Q: What does RPBE give for Cu-for-Ni substitution at the fluorite NiSi$_2$ Σ3 (111)[1$\bar{1}$0] STGB (one solute atom per 0.88 nm²) (remark: not checked against measurements)?
A: The lowest segregation energy, referenced to a substitutional site in bulk NiSi$_2$ (negative values favour segregation) is -0.60 eV.

Q: What does r²SCAN give for As substituting for Si at the metastable form of the coincidence interface of Si-terminated NiSi2(111) with O-terminated α-quartz SiO2(0001) (substituting on the most open Si site, one solute atom per 0.88 nm², matched at 7:4 surface cells, rotated by 19.1°, SiO2 strained by 2.4% and 2.4%) (remark: not checked against measurements; an idealized interface, with no sites tried inside the SiO2; the partner has distorted; the clean interface may be only metastable)?
A: The segregation energy relative to a substitutional site in bulk NiSi$_2$ (negative = favorable segregation) is -1.33 eV.